DFT results

- C40 CrSi2 [P6222], +4.5% uniaxial strain along [11-20], other dimensions held: r2SCAN meta-GGA lowest optical-branch frequency at the BZ center (negative for an imaginary mode) 199.8 1/cm
- Mg2CuAl [Amm2]: vdW-DF3-opt2 density of electronic states g(E) within roughly 0.2 eV on either side of the Fermi level 0.329 states/eV per atom, Fermi-surface average of vF 8.878 10⁵ m/s
- Cs2AuAs [Cmcm], -1.5% biaxial strain in the (001) plane: HSE06 hybrid DFT calculated Eg 1.48 eV
- GdPd2In [Immm]: HSE06 hybrid DFT density of electronic states g(E) within roughly 0.4 eV on either side of the Fermi level 0.473 states/eV per atom, spin polarisation near the Fermi level 2.44 %, maximum site-projected spin moment 7.128 Bohr magnetons
- InGaAl2N4 [Cm]: DFT (PBEsol) formation energy -0.85 eV/atom
- ordered Ge0.25Si0.75 [P-4m2, #115], ε_[100] = +1.6%, uniaxial: r2SCANh calculated minimum direct energy gap 1.062 eV
- scandium tantalum phosphide ScTaP2 [R-3m, #166], cell parameters taken from ScZrP2: TM density of electronic states g(E) within roughly 0.2 eV on either side of the Fermi level 0.395 states/eV per atom, Fermi-surface average of vF 4.998 10⁵ m/s
- Hg4STeSe2 [Cm, #8]: Stillinger-Weber (force field) aggregate shear-wave velocity VS 1.489 km/s, Debye temperature ΘD from the average sound velocity 162.9 K